First-principles data

orthorhombic CaBi2SnO8 (Cmmm, No. 65) (at a temperature of 300 K) was studied in DFT-r2SCAN, where its κ_lat (a axis) equals 13 W/mK, its κ_lat (b axis) equals 8.4 W/mK and its lattice thermal conductivity κl in the c direction equals 15 W/mK.

tetragonal CaMnSn (P4/nmm, No. 129) (at a temperature of 300 K) was studied in DFT-r2SCAN, where its lattice thermal conductivity equals 4.4 W/mK, its κ_lat without phonon-isotope scattering equals 4.5 W/mK, its κL at 100 nm grain size equals 2.9 W/mK, its thermal diffusivity due to phonons equals 2.8 mm²/s, its volumetric specific heat at constant volume equals 1.58 MJ/(m³ K) and its specific-heat-weighted anharmonic phonon linewidth in percent of frequency equals 0.91.

triclinic AgP15 (P-1, No. 2) (at a temperature of 300 K) was studied in r2SCAN+rVV10, where its lattice thermal conductivity equals 2.9 W/mK, its κ_lat without phonon-isotope scattering equals 2.9 W/mK, its κL at 100 nm grain size equals 2.2 W/mK, its thermal diffusivity due to phonons equals 1.7 mm²/s, its volumetric specific heat at constant volume equals 1.72 MJ/(m³ K) and its specific-heat-weighted anharmonic phonon linewidth in percent of frequency equals 1.6.

Ca2MnRhO6 (P21/m) (at 600 K) was studied in r2SCAN+U, where its lattice thermal conductivity equals 3.5 W/mK, its κ_lat without phonon-isotope scattering equals 3.6 W/mK, its κL at 100 nm grain size equals 3.0 W/mK, its thermal diffusivity due to phonons equals 0.99 mm²/s, its volumetric specific heat at constant volume equals 3.57 MJ/(m³ K) and its specific-heat-weighted anharmonic phonon linewidth in percent of frequency equals 4.2.